Computed values

| Compound | Functional | Remark | Nearest Mo neighbor distance in the transition-state geometry of the most favorable hop [Å] | Height h at the TS of the most favorable hop, above the top atom of the clean surface [Å] | Bader charge at the saddle point of the lowest-barrier hop [e] | Magnitude of the adatom's Hirshfeld magnetic moment (spin only) at the easiest hop's transition state [μ_B] |
|---|---|---|---|---|---|---|
| isolated Al adatom on Mo(211) | r2SCAN+rVV10 | the slab's magnetism may be an artefact | 2.63 | 1.36 | 0.52 | 0.01 |